Within DFT (PBEsol), ordered PtSn0.75Ge0.25Se [#1] is found to have a mixing enthalpy with respect to Pca21 PtSnSe and Pca21 PtGeSe of 14.89 meV atom⁻¹.